Computed values

According to r²SCAN, an O atom (bonded to 2 Ga and 1 Zn; 3.11 Å from the defect) at an O vacancy (charge 0; the missing O was bonded to 1 Ga and 3 Zn; nearest metals Ga at 1.6 Å, Zn at 1.8 Å, Zn at 1.8 Å, Zn at 3.1 Å and Ga at 3.4 Å) in amorphous InGaZnO4 (cooled at 3 K/ps) (remark: not checked against measurements; a learned potential made the glass; with the core hole its sign may differ) has an initial-state O 1s binding-energy shift (relative to its element's mean in the defect-free film) of -0.45 eV and an initial-state O 1s binding-energy shift (relative to the same atom without the defect) of -0.06 eV.